DFT results

## r-BN in R3m, temperature: 300, bands: hse06, carriers: holes, doping: 19
AMSET without the carriers' screening of phonons (r2SCAN's bands fitted to HSE06's, with spin-orbit coupling) results
thermoelectric power from AMSET for 10¹⁹ holes/cm³ at 300 K: 482 μV K⁻¹

## CaSnTe₂ in No. 129, temperature: 300, bands: hse06, carriers: holes, doping: 19
AMSET without the carriers' screening of phonons (r2SCAN's bands fitted to HSE06's, with spin-orbit coupling) results
thermoelectric power from AMSET for 10¹⁹ holes/cm³ at 300 K: 228 μV K⁻¹